First-principles data

Crystal, Symmetry, System, Theory, Remark, Energy of substitution [eV]
vacancy-ordered double perovskite cesium tellurium iodide, -, "Se incorporated on the Te sublattice (Se(Te)), 1 in 4", PET-MAD-S 1.6 (machine-learned potential), -, 1.12
HfNbN2, P-3m1, "W incorporated on the Nb sublattice (W(Nb)), 1 in 8", LDA, -, 2.17
ordered Hf0.5Zr0.5S2, P-3m1, "Se incorporated on the S sublattice (Se(S)) (next to 3 Hf), 1 in 16", AM05, doubtful: it includes the strain energy of another functional's geometry, 0.30
strontium nitride chloride (Sr2NCl), R-3m, "S incorporated on the N sublattice (S(N)), 1 in 7", MACE-MPA-0 (machine-learned potential), -, -1.62
Ba2SrZr2SnO9, Cmmm, "F incorporated on the O sublattice (F(O)) (site 2 of 4), 1 in 18", PBE, -, 0.66
SiC, Imm2, "N substituting for C, under +2.25% of biaxial strain in the (110) plane, 1 in 16", PBE+D3, doubtful: it includes the strain energy of another functional's geometry, -0.27
ZrVS4, P-6m2, "Cl incorporated on the S sublattice (Cl(S)) (next to 3 Zr), under +1% of biaxial strain in the (0001) plane, 1 in 16", LDA, doubtful: it includes the strain energy of another functional's geometry, -1.07
CaCuP, P6_3/mmc, "Si incorporated on the P sublattice (Si(P)), 1 in 8", r²SCAN, -, 1.63
Cu2GeSe3, Cm, "Sb substituting for Ge, 1 in 5", PBE, -, 0.62
alpha-gold monoselenide, C2/m, "S incorporated on the Se sublattice (S(Se)) (site 1 of 2), 1 in 12", r²SCAN, doubtful: it includes the strain energy of another functional's geometry, 0.00
Mn3Fe3Co2, P-4m2, "vanadium incorporated on the Mn sublattice (next to 4 Fe and 4 Mn), 1 in 12", SevenNet-l3i5 (machine-learned potential), -, -0.31
B1 lead sulfide, -, "Se incorporated on the S sublattice (Se(S)), 1 in 16", r²SCAN, -, 0.06
Al2NP, P3m1, "Ga incorporated on the Al sublattice (Ga(Al)) (3-fold site), 1 in 18", PBE, -, 1.19
cadmium tin arsenide (CdSnAs2), R-3m, "Al incorporated on the Cd sublattice (Al(Cd)), 1 in 7", PBEsol, -, -0.54
AlB2-type vanadium diboride, -, "C incorporated on the B sublattice (C(B)), 1 in 16", LDA, doubtful: it includes the strain energy of another functional's geometry, 2.05
alpha-silicon nitride, -, "Se incorporated on the N sublattice (Se(N)) (site 1 of 4), 1 in 16", MACE-MPA-0 (machine-learned potential), -, 4.74
MoPt2Si3, Pmc21, "Al substituting for Si (next to 2 Mo, 4 Pt and 2 Si), 1 in 12", PBEsol, -, -0.02
CsCd4As3, P4/mmm, "Rb incorporated on the Cs sublattice (Rb(Cs)), 1 in 4", LDA, -, 0.23
fluorite-type CoSi2, Fm-3m, "Ni substituting for Co, 1 in 8", PET-OMat-S (machine-learned potential), -, -0.02
Mg2Hg2SeS3, Fmm2, "Sb incorporated on the S sublattice (Sb(S)) (site 1 of 2), 1 in 12", PET-MAD-S 1.6 (machine-learned potential), -, 2.53
Ge2PbC3, P3m1, "Sn incorporated on the Ge sublattice (Sn(Ge)) (site 2 of 2), 1 in 8", r²SCAN, -, 0.38
W3MoS5Se3, Cm, "Bi incorporated on the Se sublattice (Bi(Se)) (site 1 of 3), 1 in 6", PET-OMat-S+D3(BJ) (machine-learned potential), -, 1.84
Sn3Ge2SiN8, Imm2, "Al incorporated on the Ge sublattice (Al(Ge)), 1 in 4", r²SCAN, -, -1.74
Al2B3N5, Cm, "Zn incorporated on the Al sublattice (Zn(Al)) (site 1 of 2), 1 in 6", PBEsol, doubtful, 3.64
MoReS3Te, P3m1, "Sb incorporated on the Te sublattice (Sb(Te)), 1 in 4", PBE+D3(BJ), -, -0.19
SnSi3O8, Immm, "In substituting for Sn, 1 in 4", MACE-MPA-0 (machine-learned potential), -, 1.21
δ-WN, P-6m2, "O substituting for N, 1 in 18", LAK, doubtful: it includes the strain energy of another functional's geometry, -0.89
orthorhombic PtSi, Pnma, "Co substituting for Pt, 1 in 16", PBE, -, 0.11
NaAlSi, P4/nmm, "Ge incorporated on the Al sublattice (Ge(Al)), 1 in 8", PET-OMAD-S (machine-learned potential), -, 0.61
SnGeSiN4, Pm, "Ga incorporated on the Sn sublattice (Ga(Sn)) (site 1 of 2), 1 in 4", PBEsol+D3(BJ), doubtful: it includes the strain energy of another functional's geometry, 0.03
BaSrNb2O6, Fm-3m, "Y incorporated on the Sr sublattice (Y(Sr)), 1 in 4", PBE, doubtful, 1.51
TaNbN2, P-6, "Zr substituting for Ta (3-fold site), 1 in 9", PBEsol, doubtful: it includes the strain energy of another functional's geometry, -0.76